Computed values

6-atom magnesium nucleus on the clean α-Al$_2$O$_3$(0001) surface, most stable three-dimensional or standing geometry / r²SCAN+rVV10 / smallest Mg-Mg separation within the cluster 2.98 Å / closest contact with a surface O atom 2.02 Å / cluster net charge from Bader analysis 6.44 e / sum of the Hirshfeld spin moments of the cluster atoms 0.7 Bohr magnetons / adhesion energy relative to the free cluster frozen in its supported geometry (positive = bound) 9.07 eV
Mg4 cluster on Cu(111), energetically preferred flat adsorption geometry / r²SCAN+rVV10 / smallest Mg-Mg separation within the cluster 3.01 Å / closest contact with a surface Cu atom 2.49 Å / cluster net charge from Bader analysis 3.58 e / sum of the Hirshfeld spin moments of the cluster atoms 0.0 Bohr magnetons / adhesion energy relative to the free cluster frozen in its supported geometry (positive = bound) 7.05 eV